the reactant complex of the gas-phase insertion MoCl4 + SiCl2 → Mo(SiCl3)Cl3, triplet by ωB97M-V//ωB97X-D3(BJ) (remark: not checked against measurements) -> ΔH(298 K) relative to separated reactants -36.3 kJ mol⁻¹